DFT results

r2SCANh run on Al4N3P (Pm) finished: computed band gap = 1.62 eV
CAM-B3LYP run on Rb3AlGa2O6 (C2/m) finished: computed band gap = 8.24 eV
HSE run on LaAgOS (Cmme) finished: computed band gap = 2.62 eV
r2SCAN+D3(BJ) run on Cs2H2S (C2/c) finished: computed band gap = 3.09 eV
GW (G0W0 from HSE06) run on ScInGaN3 (P3m1), at 6 GPa finished: computed band gap = 3.03 eV
HSE run on AuBO2 (Cc), in the AgBO2 lattice finished: computed band gap = 1.70 eV
mBEEF run on Sn2GeSi2 (R-3m), (0001) biaxial strain, ε = -0.8% finished: computed band gap = 0.00 eV
GGA-PBEsol run on K2TlPO4 (I-42m) finished: computed band gap = 3.48 eV
r2SCAN+D3(BJ)+SOC run on CuAgHgSnSe2Te2 (C2) finished: computed band gap = 0.00 eV
evGW0@r2SCAN run on cesium calcium cadmium sulfide Cs2CaCd2S4 (C2/m), in the Cs2CaCd2Se4 lattice finished: computed band gap = 3.39 eV
HSE run on pyrite-type PtN2, (001) biaxial strain, ε = +1.6% finished: computed band gap = 2.06 eV
HSE run on Ni-Al compound NiAl (Imma) finished: computed band gap = 0.00 eV [observed: NiAl (CsCl structure, Pm-3m): band gap = 0 eV (metallic, no gap)]
HISS run on Pt-Al compound PtAl7 (P-1) finished: computed band gap = 0.00 eV
HSE run on Cs2Sn2Br5Cl (Pmc21) finished: computed band gap = 3.25 eV
optB88-vdW run on CdGeBr6 (R-3) finished: computed band gap = 0.34 eV
r²SCAN run on yttrium lutetium nickel antimonide YLuNi2Sb2 (P-4m2), 2:2 superlattice finished: computed band gap = 0.32 eV
HSE run on LiAgSO4 (I-4) finished: computed band gap = 4.71 eV
HISS run on Ba2La2O2S3 (C2/m) finished: computed band gap = 3.62 eV
HSE run on lead manganese fluoride PbMnF6 (R-3) finished: computed band gap = 4.03 eV
HISS run on Sn2GeSi5 (P-42m) finished: computed band gap = 1.08 eV
r2SCAN+SOC run on titanium nitride TiN (P-6m2) finished: computed band gap = 0.00 eV [observed: TiN (phase not stated): band gap = 0 eV (metallic, no gap)]
M06-HF run on indium aluminum nitride In2AlN3 (P3m1), (0001) biaxial strain, ε = -3% finished: computed band gap = 7.55 eV
HSE run on magnesium cadmium sulfide Mg2Cd3S5 (R3m), +1.5% (0001) biaxial strain, out-of-plane dimension fixed finished: computed band gap = 2.63 eV
HSE run on Fr5CuO2Te (P4/mmm), (110) biaxial strain, ε = -2% finished: computed band gap = 1.51 eV
HSE run on molybdenum nickel germanide MoNiGe (P-6m2) finished: computed band gap = 0.00 eV
r²SCAN run on ZrPd2Au (I4/mmm), at 10 GPa finished: computed band gap = 0.00 eV
HSE run on K2NiF4-type Ca2SiO4 finished: computed band gap = 6.15 eV
HSE run on cesium potassium silver oxide CsKAg2O4 (C2), (001) biaxial strain, ε = -2% finished: computed band gap = 2.83 eV
HSE run on Ti-Nb-Mo-Cu compound TiNbMoCu5 (P4/mmm) finished: computed band gap = 0.00 eV
r2SCAN+D3(BJ) run on yttrium silver selenide YAgSe2 (P-421m) finished: computed band gap = 1.34 eV
HSE run on Ga2NAs (R3m), under 6 GPa pressure finished: computed band gap = 0.00 eV
HSE run on Pb4S3Se (Pmmn) finished: computed band gap = 1.68 eV